With r2SCAN+rVV10, we obtain for tetragonal Ba2La4Bi3N2 in I4/mmm an elastic constant C11 of 97.2 GPa, an elastic constant C12 of 50.0 GPa, an elastic constant C13 of 24.4 GPa, an elastic constant C33 of 82.4 GPa, an elastic constant C44 of 18.6 GPa and an elastic constant C66 of 46.5 GPa.